Al on Ir's site in amorphous Ir45Ta55, mean over sites
functional: PBEsol on r2SCAN geometries
remark: the same calculation in r2SCAN missed its lab check; a learned potential made the glass; only 2 sites gave a value; sites were chosen for an easy hop of the host's atom
activation energy of the vacancy hop relative to Ir's own (barrier difference less binding): 0.08 eV